With HISS, we obtain for a Ge3≡Ge• dangling bond near the GeO2/Ge(111) interface (z = 1.0 Å into Ge, with z = 0 at interface 1) (remark: one site in one model; one charge is only metastable; the same calculation in HSE06 failed its lab check on Si and SiC) a trap energy ET − EV for the +1/0 transition, referenced to the Ge valence band of -0.15 eV.
With hybrid DFT (HSE06), we obtain for an undercoordinated Ge site (one dangling bond, three bonds to Ge) occupied by N instead of Ge near the interface between a film of Al2O3 and its Ge(001) substrate (0.3 Å below the upper Al2O3/Ge(001) interface (interface 1), in the Ge) (remark: one site in one model; one charge is only metastable; the defect moves or rebonds away from this site; this method missed its lab check) a trap energy ET − EV for the +2/+1 transition, referenced to the Ge valence band of -0.10 eV and a trap energy ET − EV for the +2/0 transition, referenced to the Ge valence band of -0.14 eV.